amorphous SiO2 with 4.1 OH per nm², reaction Ru(tmm)(CO)3 → Ru(tmm)(CO)2* + CO (Ru(tmm)(CO)3 = tricarbonyl(trimethylenemethane)ruthenium) at a full inhibitor layer of CF3COOH (bound by CF3COOH + OH* → C2O2F3* + H2O; 3.4 per nm²), 1.45 nm² cell | ωB97M-V//r2SCAN+rVV10 (remark: not checked against measurements; one patch of a glass that a learned potential made; the separated products may be too high; the slab has a lower form) | reaction energy from the separated reactants to the separated products: 1.31 eV
a 5-atom W cluster on Cu(111), lowest flat-lying form | r2SCAN+rVV10 | shortest intracluster W–W distance: 2.32 Å | distance to the nearest surface Cu atom: 2.51 Å | total Bader charge of the cluster: 0.95 e | cluster net spin magnetic moment from Hirshfeld analysis: 1.4 μB | metal–support adhesion energy of the whole cluster, with the free cluster held in its adsorbed shape (positive if bound): 12.34 eV
biaxially strained H-covered Si(001)-(2×1), ε = −3.0%, reaction Si3H8(g) + H* → SiH3* + Si2H6(g) (exchange with a surface group; the molecule's Si atom gives one of its own H atoms to the leaving group, and takes the surface's) at a surface Si atom, 2.22 nm² cell | RPBE//r2SCAN+rVV10 (remark: not checked against measurements; a higher saddle may lie on the way; a lower path may exist) | activation energy from the adsorbed state: 1.40 eV | transition state energy with respect to the isolated reactants: 1.88 eV | ΔE‡_rev (adsorbed products): 1.67 eV | overall reaction barrier, maximum energy rise from any state to a subsequent state, including product desorption: 1.88 eV
the aqueous equilibrium [Cu(H2O)6]²⁺ + C2H3N3 ⇌ [Cu(C2H3N3)(H2O)5]²⁺ + H2O, ligand, in any protonation state: 1,2,4-triazole | r2SCAN-D4/SMD//B3LYP-D4 with no outer waters (remark: the same calculation in ωB97M-V/SMD missed its lab check; the method's mean absolute error on like measurements is 8.8 log units) | log10 K_assoc at T = 25 °C: 4.2
clean InP (110) facet, reaction Ga(C2H5)3(g) → Ga(C2H5)2* + C2H5* (dissociative adsorption; Ga(C2H5)2 goes to the P atom and C2H5 to the In atom) at two top atoms that surface each other across a trough (bare In and bare P), 1.47 nm² cell | rev-vdW-DF2//r2SCAN+rVV10 (remark: not checked against measurements) | adsorption energy before reaction, E(adsorbed) − E(separated): -1.30 eV | energy change on going from the separated reactants to the product: -1.19 eV
elementary step CNH* → NH* + C* on CoSi2(111) with Si termination | RPBE//rev-vdW-DF2 (remark: the surface itself rearranges) | transition-state energy relative to the adsorbed reactant: 1.95 eV
reaction Mo(CH2CHCH2)Cp(CO)2* + O* → Mo(cyclo[CCHCHCHCH])(CH2CHCH2)(CO)2* + OH* on Mo(110) | harmonic transition-state theory on RPBE//rev-vdW-DF2 | log10(kf/s⁻¹) at 200 °C, per site at unit coverages: -6.8 | log10(kf/s⁻¹) at 300 °C, per site at unit coverages: -3.5 | log10(kf/s⁻¹) at 400 °C, per site at unit coverages: -1.1 | base-10 logarithm of the per-site reverse rate constant in s⁻¹ at 300 °C and unit coverages: -0.2
a free-standing (001) film of 6 cation layers cut from polar orthorhombic (Pca21) HfO2, polar axis c, 1×2 cell, with 2 × (OH⁻ added on the positive face and H⁺ added on the negative face), doped with 2 Sm for Hf and 1 O vacancy per 52 Å² cell, dopants in the middle layers | r2SCAN+rVV10 (remark: not checked against measurements; the doped film is only metastable; sensitive to the arrangement of H; the k-mesh can miss a band edge; 4f levels left out) | ionization energy (IE) of the surface toward which the polarization points: 6.62 eV | ionization energy of the negative polar surface: 7.00 eV | electron affinity χ of the positively poled surface: 2.36 eV | electron affinity (EA) on the face with negative polarisation charge: 2.75 eV | computed Eg (counting any surface states): 4.2 eV
gaseous AlMe(NCO), name: (isocyanato)(methyl)aluminium | ωB97X-D3(BJ) | vibrational zero-point energy: 1.331 eV | min. harmonic vib. freq.: 64 cm⁻¹ | ω_max (harmonic): 3160 cm⁻¹
bixbyite indium(III) oxide, (O(i)–Si(In)) defect complex, charge 0, spin 1/2, on the In site with 6 O at a mean 2.19 Å, about C1 symmetry, nucleus: In with 6 O at 2.07 to 2.28 Å, 2.07 Å from the atom with the most spin | HSE06 (remark: this charge is never the stable one) | indium-115 quadrupole coupling constant eQV_zz/h: 160 MHz | EFG asymmetry parameter η: 0.89 | integrated spin magnetization in the atom's Voronoi volume: -0.005 electrons | site-projected net spin of s character (PAW sphere): -0.004 electrons | Np↑ − Np↓ in the atom's PAW sphere: -0.006 electrons
an isolated pair of neutral V and I atoms, lowest electronic state found, head-on collision, by centre-of-mass energy | scalar-relativistic ωB97M-V (remark: not checked against measurements) | classical turning point at 1000 eV: 0.615 Å | classical turning point at 3000 eV: 0.4331 Å
the gas-phase ion-pair formation e⁻ + WCl2(NH2) → WCl(NH2)⁺ + Cl⁻ + e⁻ | r2SCAN-D4//ωB97X-D3(BJ) (remark: not checked against measurements) | thermochemical threshold Eth(0 K): 8.31 eV